With rev-vdW-DF2, we obtain for the reaction SiC* → C* + Si* on Ir(111) (remark: this method missed its lab check) a reaction barrier measured from the adsorbed reactant of 0.21 eV.
Calculations on the decomposition of adsorbed Zn(acac) to adsorbed Zn and adsorbed acac on the (0001) surface of cobalt (acac: acetylacetonate) with rev-vdW-DF2 (remark: this method missed its lab check; the saddle is mainly another motion than the bond's breaking) yield a reaction barrier measured from the adsorbed reactant of 0.35 eV.
With optB88-vdW//rev-vdW-DF2, we obtain for the reaction CCCC* → 2 C2* on Al/Sc-terminated Al3Sc(111) (remark: the same calculation in rev-vdW-DF2 missed its lab check) a reaction barrier measured from the adsorbed reactant of 0.83 eV.
Calculations on the reaction star-C4* → CCC* + C* on Si-terminated CoSi2(111) (star-C4: three bare carbon atoms around a fourth) with optB88-vdW//rev-vdW-DF2 (remark: the same calculation in rev-vdW-DF2 missed its lab check; the surface itself rearranges) yield a reaction barrier measured from the adsorbed reactant of 1.21 eV.